In3PSb2 (I4/mmm), under 2 GPa pressure
functional: PET-MAD-S 1.6 (machine-learned potential)
volume: 24.9 Å³ per atom